DFT results

Formula; Space group; Theory; Lowest optical phonon at the zone centre (negative if imaginary) [cm⁻¹]
Li2TlCl3; Immm; PBEsol; 41.26